Calculated properties

PBE predicts that tetragonal NbHfSr₂O₆ [No. 123] (+1.5% uniaxial strain along [001]) has a DOS near EF (about ±0.2 eV) of 0.279 states/eV per atom, an elastic strain energy of 2.682 meV atom⁻¹ and a uniaxial stress (tension positive) of 4.296 GPa.
PW91 gives phenacite-type germanium(IV) nitride an effective mass of electrons of 0.25 m_0.
PBE gives B2 cobalt aluminide a volume of 11.6 Å³ per atom.
PBE gives monoclinic NiPd₂PtSi₄ [No. 6] (+2.25% uniaxial strain along [010]) a lattice constant a of 5.489 Å, a b-axis length of 3.582 Å, a c of 5.915 Å, a ρ of 8.267 g cm⁻³, an average nearest-neighbor distance of 2.395 Å and a minimum distance from Si to its nearest neighbors of 2.367 Å.